Calculated properties

1. distorted cubic TaN(100) without adsorbates, surface Ta atom (bonded to 5 N, and to C of the adsorbate; 0.6 Å below the adsorbate-free surface's top heavy atom) beside intact adsorbed Pt(MeCp)Me3, coverage 0.65 per nm²: r²SCAN ΔSCF on r²SCAN+rVV10 geometries (remark: its lab check passed, but had no case like this; the thin slab distorts; the surface is metastable, as it has a lower form; partly dissociated, with a bond stretched by over 18%; the slab is probably too thin, so it may be 0.4 eV off; its calibration, in a metal, may not carry over) Ta 4f7/2 binding energy (referenced to the Fermi level, calibrated to one measured line) 23.99 eV
2. pristine tantalum (110) substrate, surface Ta atom (bonded to 10 Ta, and to Ta of the adsorbate; 0.3 Å below the adsorbate-free surface's top heavy atom) beside the adsorbed product of the step TaCl5 → TaCl4* + Cl*, coverage 0.81 per nm²: PBEsol ΔSCF on r²SCAN+rVV10 geometries (remark: its lab check passed, but had no case like this; the product may have lower forms) Ta 4f7/2 binding energy (referenced to the Fermi level, calibrated to one measured line) 21.34 eV, Ta 4f7/2 BE shift from the substrate signal -0.23 eV